DFT results

Within PBEsol, Co3Fe2Mn3 (space group No. 25) (remark: doubtful) is found to have a density of states within about 0.4 eV of the Fermi level of 1.206 states/eV per atom and a largest spin moment on one atom of 1.678 μB.